Calculated properties

Compound; Symmetry; System; Functional; Result
niobium disulfide (NbS₂); -; bismuth dopant on a niobium site in a sheet, 1-in-12 replacement; DFT (LDA); density of states within about 0.4 eV of the Fermi energy 0.399 states/eV per atom
Ti2C; Fd-3m; Y substituting for Ti, 1 in 32; hybrid DFT (HSE06); density of states within about 0.4 eV of the Fermi energy 0.359 states/eV per atom
La2Pt8NiPd; P-6m2; -; r²SCAN-L; "density of states within about 0.4 eV of the Fermi energy 0.750 states/eV per atom; E_mix (ref. LaPt₄Ni and LaPt₄Pd, both P6/mmm) 17.06 meV per atom"
PdPt₁₁Te₆; P1; well-separated dopants; r²SCAN-L; density of states within about 0.4 eV of the Fermi energy 0.450 states/eV per atom